DFT results

clean tungsten (110) surface, ordered monolayer of the carboxylic acid C11H5F17O2 (R-COOH → RCOO* + ½ H2, R = 1H,1H,2H,2H-perfluorodecyl), 2.83 molecules/nm², 1 per cell by optB88-vdW on rev-vdW-DF2 geometries (remark: not checked against measurements; noisy by about 0.05 eV) -> work function of the uncoated surface 5.08 eV
aqueous [Ti(C6H4O2)(OH)3(H2O)]⁻ ion, distorted octahedral, singlet, ligand bound by 2 phenolic O; ligand, in any protonation state: catecholate by B3LYP-D4/C-PCM with no outer waters -> O-H bond length of the most positive H 0.970 Å, zero-point energy 390.5 kJ/mol, coordination number of Ti 6
brookite-phase TiO2 with 2 of the Ti sites in 8 formula units occupied by Ge, one quasi-random realization, no residual stress by HSE06 on r2SCAN+rVV10 geometries (remark: the same calculation in r2SCAN+rVV10 missed its lab check; these methods wrongly put other TiO2 phases below rutile; the brookite cell's phonons weren't tested) -> energy relative to the rutile phase -15.0 meV per formula unit
Al(CH3CH(CH2)CH3)2Cl adsorbed on Al-terminated Al3Ti(110) by r2SCAN+rVV10//rev-vdW-DF2 (remark: the same calculation in rev-vdW-DF2 missed its lab check on binding energies; some starts fell apart, so it may be short-lived) -> harmonic free energy of adsorption at 10 Pa (200 °C) -0.12 eV, harmonic free energy of adsorption at 10 Pa (300 °C) 0.18 eV, harmonic free energy of adsorption at 10 Pa (400 °C) 0.48 eV
first intermediate in the aqueous cleavage of the Si-N bond of Si(OH)3-N(SiH3)2 (a cluster model of silicon nitride) by two HF, 3 further explicit waters, etchant at 1 mol/L, its parts already together, associative path; at this point: adduct by B3LYP-D4/C-PCM -> Si-N distance (bond to the leaving group) 1.752 Å, Si-F distance (new bond) 1.743 Å, angle between the new bond and the bond to the leaving group 91 degrees
TiAl in P4/mmm, tetragonal, H interstitial migration, tunneling neglected, along the fastest diffusion direction, which lies in the (001) plane by r2SCAN+rVV10 + harmonic transition-state theory on rescaled r2SCAN geometries and vibrations (remark: not checked against measurements; run without spin, though r2SCAN would give the crystal moments) -> log10 of the diffusivity in m²/s (100 °C) -14.1, log10 of the diffusivity in m²/s (400 °C) -10.5, log10 of the diffusivity in m²/s (800 °C) -8.9, activation energy of diffusion (Arrhenius slope at 400 °C) 0.58 eV, log10 of the diffusion prefactor D0 in m²/s (400 °C) -6.1
pristine MgO(100), etch step Cl2(g) → Cl (on 1 Mg) + Cl (on 1 O) (Cl2 breaking its Cl-Cl bond), 1.41 nm² surface cell by HSE06-D3(BJ)//r2SCAN+rVV10 (remark: not checked against measurements; a lower path may exist) -> activation barrier (from the adsorbed state) 0.92 eV, transition-state energy (relative to the separated reactants) 0.28 eV, reverse barrier 0.40 eV
bare Mo(110) surface, C atom (bonded to 3 C and Ru; C-C 1.43 to 1.50 Å, C-Ru 2.16 Å) of intact adsorbed (2,4-dimethylpentadienyl)(ethylcyclopentadienyl)ruthenium, areal coverage of 0.89 per square nanometer by RPBE ΔSCF on r2SCAN+rVV10 geometries (remark: its lab check passed, but had no case like this; partly dissociated, with a bond stretched by over 18%) -> core-level C 1s binding energy (from the Fermi level, calibrated to one measured line) 284.52 eV
the gas-phase ligand exchange GaF3 + Al(CH3)3 → Ga(CH3)F2 + Al(CH3)2F by r2SCAN-D4//ωB97X-D3(BJ) (remark: not checked against measurements) -> reaction enthalpy at 298 K -142.8 kJ/mol
AlN, As on the Al site, direction-averaged, q = +2, n_def = 1e20 cm⁻³, carrier-phonon scattering not included by PBEsol (partly with r2SCAN force constants) + T-matrix and Boltzmann transport (remark: the same calculation in r2SCAN missed its lab check on dopants that give free carriers; the defect's scattering is probably a little low) -> lattice thermal conductivity at 300 K (with only the defect's force-constant change) 255 W/(m K)
single gas-phase pair of neutral Ne and Lu atoms, zero of energy at infinitely separated atoms, lowest electronic state obtained by scalar-relativistic r2SCAN (remark: not checked against measurements) -> interaction energy (1.2 Å apart) 31.96 eV, interaction energy (1.3 Å apart) 20.77 eV, interaction energy (1.4 Å apart) 13.40 eV, interaction energy (1.5 Å apart) 8.609 eV, interaction energy (1.6 Å apart) 5.538 eV, interaction energy (1.8 Å apart) 2.357 eV
Cu at the coincidence interface of Mo(110) with Ru(0001), one solute atom per 1.05 nm², matched at 15:16 surface cells, rotated by 24.7°, Ru strained by 3% and 0.9% by r²SCAN (remark: not checked against measurements; an idealized interface, with no sites tried inside the Ru) -> segregation energy from a substitutional site in bulk Mo (negative if bound) (most stable site) -0.63 eV